Simulation summary

PBEsol+DMFT predicts that FeLa [R-3m] has a largest long-lived d-shell local moment in the paramagnetic state of 0.913 μ_B and a largest instantaneous d-electron local moment of 1.978 μ_B.
PBEsol+DMFT predicts that Re substituting for Mo in D019 Co3Mo [P63/mmc] (16.7% Re) has a largest long-lived d-shell local moment in the paramagnetic state of 0.239 μ_B and a largest instantaneous d-electron local moment of 1.765 μ_B.
PBEsol+DMFT predicts that a (0001) film of Rh2Co (about 13 Å thick ({111} on the underlying cubic axes), with Ru for the outermost Rh) has a largest long-lived d-shell local moment in the paramagnetic state of 0.915 μ_B, a largest instantaneous d-electron local moment of 1.711 μ_B and a quasi-particle mass in units of the bare band mass of 1.922.
PBEsol+DMFT predicts that Hf substituting for Y in Fe3RuY2 [P63/mmc] (1 in 12) has a largest long-lived d-shell local moment in the paramagnetic state of 1.328 μ_B and a largest instantaneous d-electron local moment of 2.173 μ_B.
PBEsol+DMFT gives AlCo3Ti2 [Cmmm] a largest long-lived d-shell local moment in the paramagnetic state of 0.405 μ_B, a largest instantaneous d-electron local moment of 1.602 μ_B and a quasi-particle mass in units of the bare band mass of 1.639.
PBEsol+DMFT gives a slab cut parallel to the (100) plane of AlMn2Si (about 8 Å thick (on the ordered crystal's own axes), with Ga for the outermost Al) a largest long-lived d-shell local moment in the paramagnetic state of 2.825 μ_B and a largest instantaneous d-electron local moment of 3.132 μ_B.
PBEsol+DMFT gives ordered LaNiGe0.5Si0.5 [P-6m2] a largest long-lived d-shell local moment in the paramagnetic state of 0.088 μ_B and a largest instantaneous d-electron local moment of 1.016 μ_B.
PBEsol+DMFT gives a neutral Fe-on-Ge antisite (site 2 of 3) in Fe11Ge5 [Pm-3m] (32-atom cell) a largest long-lived d-shell local moment in the paramagnetic state of 2.555 μ_B and a largest instantaneous d-electron local moment of 2.786 μ_B.
PBEsol+DMFT gives the (100) surface of BaLaFeO4 [I4mm] (7.5 Å film) a largest long-lived d-shell local moment in the paramagnetic state of 4.665 μ_B and a largest instantaneous d-electron local moment of 4.697 μ_B.
PBEsol+DMFT predicts that a neutral As vacancy in CrCo5As [P4/mmm] (28-atom cell) has a largest long-lived d-shell local moment in the paramagnetic state of 0.659 μ_B and a largest instantaneous d-electron local moment of 2.313 μ_B.
PBEsol+DMFT predicts that Al6RhZn2 (10-10) [P-62m] (6.1 Å film) has a largest long-lived d-shell local moment in the paramagnetic state of 0.044 μ_B, a largest instantaneous d-electron local moment of 1.097 μ_B and a quasi-particle mass in units of the bare band mass of 1.012.
PBEsol+DMFT gives nickel molybdate [Cmcm] a largest long-lived d-shell local moment in the paramagnetic state of 1.853 μ_B and a largest instantaneous d-electron local moment of 1.898 μ_B.
PBEsol+DMFT predicts that a neutral Sb vacancy (6-fold site) in kagome metal potassium vanadium antimonide (27-atom cell) has a largest long-lived d-shell local moment in the paramagnetic state of 0.331 μ_B and a largest instantaneous d-electron local moment of 1.908 μ_B.
PBEsol+DMFT predicts that CFe3Mg [R-3m] has a largest long-lived d-shell local moment in the paramagnetic state of 1.034 μ_B and a largest instantaneous d-electron local moment of 1.948 μ_B.
PBEsol+DMFT gives NbS2Se2W [C2/m] a largest long-lived d-shell local moment in the paramagnetic state of 0.155 μ_B, a largest instantaneous d-electron local moment of 1.692 μ_B and a quasi-particle mass in units of the bare band mass of 1.062.
PBEsol+DMFT gives Fe substituting for Sc in scandium niobate [C2/m] (1 in 6) a largest long-lived d-shell local moment in the paramagnetic state of 4.707 μ_B and a largest instantaneous d-electron local moment of 4.735 μ_B.